Computed values

pyrite-type GeN2 in Pa-3, -3% uniaxial strain parallel to [111]
functional: PET-MAD-S 1.6 (machine-learned potential)
E(ε) − E(0): 12.95 meV atom⁻¹
uniaxial stress (tension positive): -16.15 GPa

W2SO5 in P4mm, +1.2% shear strain between [001] and [110]
functional: DFT-PBEsol
remark: doubtful: it relaxed to a cell whose proportions differ from the given one's by over 8%
E(ε) − E(0): 0.062 meV atom⁻¹
shearing stress: 0.097 GPa

KAgHgS2 in C2/m, +1.5% biaxial strain in the (010) plane
functional: DFT-PBEsol
E(ε) − E(0): 1.096 meV atom⁻¹
avg. in-plane stress (+ = tension): 0.475 GPa

monoclinic GaOsO4 in P21/c, (100) biaxial strain, ε = +1%
functional: PET-MAD-S 1.6 (machine-learned potential)
E(ε) − E(0): 2.862 meV atom⁻¹
avg. in-plane stress (+ = tension): 4.264 GPa

SbGa3Se4Te2 in Cm, +1.6% uniaxial strain along [100]
functional: DFT-r2SCAN
E(ε) − E(0): 0.931 meV atom⁻¹
uniaxial stress (tension positive): 0.675 GPa

tetragonal USbBi in P4/nmm, (100)-plane biaxial strain: +3.6%, cell clamped out of plane
functional: SevenNet-0 (machine-learned potential)
E(ε) − E(0): 28.52 meV atom⁻¹
avg. in-plane stress (+ = tension): 4.068 GPa

Ga3AlP2As2 in Fmm2, +1.5% biaxial strain in the (100) plane, other dimensions held
functional: MS2
E(ε) − E(0): 5.956 meV atom⁻¹
avg. in-plane stress (+ = tension): 2.860 GPa

monoclinic Ta4HfC3N in Cm, +0.5% uniaxial strain parallel to [100]
functional: PET-OMAD-S (machine-learned potential)
E(ε) − E(0): 0.331 meV atom⁻¹
uniaxial stress (tension positive): 1.700 GPa

Al3B4P5As2 in Imm2, -1.5% biaxial strain in the (010) plane
functional: DFT-r2SCAN
E(ε) − E(0): 6.051 meV atom⁻¹
avg. in-plane stress (+ = tension): -4.198 GPa

CuAgCdGeSe2Te2 in P1, +2% uniaxial strain along [010]
functional: DFT-PBEsol
E(ε) − E(0): 0.988 meV atom⁻¹
uniaxial stress (tension positive): 0.634 GPa

CdHgS2 in Pna21, +0.75% biaxial strain in the (001) plane
functional: DFT-PBEsol
E(ε) − E(0): 0.831 meV atom⁻¹
avg. in-plane stress (+ = tension): 0.708 GPa

hexagonal tin ditelluride in P63mc, -3% uniaxial strain parallel to [0001]
functional: r2SCAN+D3(BJ)
E(ε) − E(0): 2.055 meV atom⁻¹
uniaxial stress (tension positive): -0.651 GPa

tetragonal Ni2YbAs2 in I4/mmm, (100) biaxial strain, ε = +2%
functional: DFT-PBEsol
E(ε) − E(0): 8.105 meV atom⁻¹
avg. in-plane stress (+ = tension): 4.033 GPa

tetragonal Cu4Ag3 in I4/mmm, (001) biaxial strain, ε = -3%
functional: EAM (force field)
remark: doubtful: it relaxed to a cell whose proportions differ from the given one's by over 8%
E(ε) − E(0): 8.218 meV atom⁻¹
avg. in-plane stress (+ = tension): -3.840 GPa

monoclinic SnSi4Ge4C in Cm, (100) biaxial strain, ε = +2.25%
functional: GFN1-xTB (tight binding)
E(ε) − E(0): 9.551 meV atom⁻¹
avg. in-plane stress (+ = tension): 3.239 GPa

cubic ZrBa6O8 in Fm-3m, +2.25% [110]/[001] shear strain
functional: DFT-r2SCAN
E(ε) − E(0): 1.340 meV atom⁻¹
shearing stress: 0.908 GPa

Y2AgCd in P4/mmm, +3.6% biaxial strain in the (001) plane
functional: MACE-MPA-0 (machine-learned potential)
E(ε) − E(0): 14.95 meV atom⁻¹
avg. in-plane stress (+ = tension): 2.669 GPa

tetragonal ZnAgTe2 in I-42d, uniaxial strain ∥ [110]: +3%, transverse dimensions constant
functional: PET-OMat-S (machine-learned potential)
E(ε) − E(0): 4.842 meV atom⁻¹
uniaxial stress (tension positive): 1.691 GPa

ScSb3Se6 in R-3m, -1% biaxial strain in the (0001) plane
functional: rev-vdW-DF2
E(ε) − E(0): 1.643 meV atom⁻¹
avg. in-plane stress (+ = tension): -0.968 GPa

hexagonal Hf2CAs in P63/mmc, (0001) biaxial strain, ε = -1%
functional: PET-MAD-S 1.6 (machine-learned potential)
E(ε) − E(0): 3.001 meV atom⁻¹
avg. in-plane stress (+ = tension): -3.105 GPa

elpasolite Cs2NaYBr6 in Fm-3m, -0.8% biaxial strain in the (001) plane
functional: BLYP
E(ε) − E(0): 0.545 meV atom⁻¹
avg. in-plane stress (+ = tension): -0.294 GPa

monoclinic zirconium triselenide in P21/m, (001) biaxial strain, ε = +3%
functional: vdW-DF-C09
E(ε) − E(0): 14.70 meV atom⁻¹
avg. in-plane stress (+ = tension): 3.333 GPa

monoclinic ZnBeSe2 in Cm, -0.8% uniaxial strain parallel to [010]
functional: PET-OMat-S (machine-learned potential)
E(ε) − E(0): 0.419 meV atom⁻¹
uniaxial stress (tension positive): -0.805 GPa

trigonal Bi2Se in P-3m1, +0.75% [11-20]/[1-100] shear strain
functional: PET-OMat-S+D3(BJ) (machine-learned potential)
E(ε) − E(0): 0.052 meV atom⁻¹
shearing stress: 0.117 GPa